r2SCAN-D4//ωB97X-D3(BJ) gives the gas-phase silylation Rh(hfac)(CO)2 + SiH2Cl2 → Rh(SiHCl2)(CO)2 + Hhfac (Hhfac: hexafluoroacetylacetone (enol), hfac: hexafluoroacetylacetonate) (remark: not checked against measurements) a TS enthalpy at 298 K relative to separated reactants (singlet pathway, step 1 of 2) of 38.2 kJ mol⁻¹. DFT (PBEsol) predicts that the band of the antisymmetric C-H stretch of CH3 bonded to N (the lower in wavenumber of 2 such; 2 modes per cell) at the reacting site before the step O-H* + (O)2Hf(C5H5)(NMe2)* → (O)3Hf(C5H5)* + HNMe2 (earlier: HfCp(NMe2)3 binds at O-H and loses NMe2 as HNMe2, then the grafted group loses NMe2 as HNMe2 to another O-H) on a-SiO₂ terminated by OH at an areal density of 4.1 nm⁻² (1.5 nm² cell) (remark: such values missed their lab check in r2SCAN+rVV10; one small patch, and a learned potential made the glass) has an intensity-weighted band center in the harmonic approximation of 2936 cm⁻¹. PBE0-D3(BJ)/SMD//B3LYP-D4 predicts that acid hydrolysis of the Hf–O bond in the HfO₂ cluster model HfF₃-OHf(OH)₃ by aqueous H₃O⁺ (3 further explicit waters, etchant at 1 mol/L, hydrolysis) (remark: this method missed its lab check; the change with temperature is unreliable; the metal has fewer neighbors than in many solids, so may react far more easily than its film; the metal may hold too few waters; ωB97M-V's barriers on metals are below measured ones; forms with a further bridge, which can be much lower, were left out) has a log10(k_Eyring/s⁻¹) per bond at 80 °C with 1 mol/L etchant of 3.2 and a log10(k_Eyring/s⁻¹) per bond at 160 °C with 1 mol/L etchant of 5.0. r2SCAN+rVV10//rev-vdW-DF2 gives the reaction Ru(tmm)(CO)3* → Ru(tmm)(CO)2* + CO* on Ru(0001) precovered with 7.5 CO per nm² (1.59 nm² cell, tmm: trimethylenemethane) (remark: the same calculation in rev-vdW-DF2 missed its lab check on clean surfaces' barriers; an earlier saddle may be higher) an activation energy (E_a) relative to the adsorbed reactant state of 0.12 eV and an E_a,app (from the gas-phase reactant) of -3.09 eV. ωB97M-V/SMD//B3LYP-D4 with no outer waters gives the monoanion [Ti(C₂H₃O₂)₂(OH)₃]⁻ in water solution (distorted octahedral, singlet, ligand bound by 3 carboxyl O; ligand, in any protonation state: acetate) a lowest Wiberg bond index (WBI) among the Ti–carboxyl O bonds of 0.30, a greatest Wiberg BO of any Ti–O(carboxy) bond of 0.38, a lowest Ti–hydroxide bond order (Wiberg) of 0.88 and a highest Wiberg bond index (WBI) between Ti and a hydroxide ligand of 1.02. DFT (r2SCAN) predicts that Y on La's site next to interstitial O in hexagonal La2O3 (P-3m1) (charge -2, at a 4-fold site of O, C1 symmetry) (remark: the structure may be metastable in r2SCAN) has an oxygen–yttrium bond distance in the defect center of 2.210 Å and a total spin magnetic moment of 0 μB. PBE0-D3(BJ)//ωB97X-D3(BJ) predicts that the appearance of WCl₄(thf)⁺ from gas-phase WOCl₄(thf) by electron impact, with neutral O and 2 electrons as the other products (thf: tetrahydrofuran) (remark: not checked against measurements) has an E_th (thermochemical, 0 K) of 12.97 eV. r2SCAN on HSE06 geometries gives Re on Hf's site in monoclinic HfO2 (P21/c) (charge +2, spin 1/2, about C1 symmetry, nucleus: O with 1 Re at 2.00 Å and 3 Hf at 2.20 to 2.33 Å, 2.0 Å from the atom with the most spin) (remark: in a test radical the isotropic part was over 25% off the all-electron value) a ¹⁷O isotropic hyperfine coupling constant of -4.09 MHz and an anisotropic ¹⁷O hyperfine coupling constant b (A∥ = a + 2b) of -5.31 MHz.